Computed values

According to PET-MAD-S 1.6 (machine-learned potential), In3Al2P4N (R3m) has a formation energy per atom of -0.4 eV atom⁻¹.
According to BEEF-vdW, Ca3GeO5 (P-43m) has a formation energy per atom of -2.6 eV atom⁻¹.
At the DFT-r2SCAN level, RbKGaF5 (Pmmm) shows a formation energy per atom of -3.0 eV atom⁻¹.
According to DFT (LDA), W6IrNi (Pm-3) has a formation energy per atom of 0.1 eV atom⁻¹.
According to N12, Sn2Bi2Te5 (Cm) has a formation energy per atom of -0.2 eV atom⁻¹.
According to WC, CdZn2HgSe3Te (Cm) has a formation energy per atom of -0.4 eV atom⁻¹.
According to r²SCAN+D3(BJ), HfZrTiSe4S2 (Cm) has a formation energy per atom of -1.6 eV atom⁻¹.
According to optB86b-vdW, HfPtZn2 (Fm-3m) has a formation energy per atom of -0.5 eV atom⁻¹.
According to DFT-PBEsol, ordered Cd0.5Hg0.5S0.25Te0.75 (P3m1) has a formation energy per atom of -0.3 eV atom⁻¹.
At the DFT-PBEsol level, Sr3Sc2O6 (I4/mmm) shows a formation energy per atom of -3.2 eV atom⁻¹.
According to rev-vdW-DF2, SiGeC3 (Cm) has a formation energy per atom of 0.8 eV atom⁻¹.
At the DFT-PBEsol level, copper(I) tetracyanoborate (P-43m) shows a formation energy per atom of 0.3 eV atom⁻¹.